Computed values

| formula | symmetry | system | functional | result |
|---|---|---|---|---|
| Fr3KBr4 | Cmmm | -3% uniaxial strain along [010] | r²SCAN | energy difference ΔE with respect to the unstrained lattice 4.842 meV per atom; stress along the uniaxial loading direction (positive for tension) -1.093 GPa |
| chalcopyrite GaAgS2 | I-42d | +3% uniaxial strain along [100] | GGA-PBEsol | energy difference ΔE with respect to the unstrained lattice 2.357 meV per atom; stress along the uniaxial loading direction (positive for tension) 1.273 GPa |
| Fe6SnSi | P4/mmm | +3.6% uniaxial strain along [110], other dimensions held | MACE-MPA-0 (machine-learned potential) | energy difference ΔE with respect to the unstrained lattice 10.28 meV per atom; stress along the uniaxial loading direction (positive for tension) 7.024 GPa |
| Al2In4P5As | P3m1 | +1.6% biaxial strain in the (0001) plane | GFN1-xTB (tight binding) | energy difference ΔE with respect to the unstrained lattice 4.471 meV per atom; average in-plane normal stress (+ tensile, − compressive) 1.786 GPa |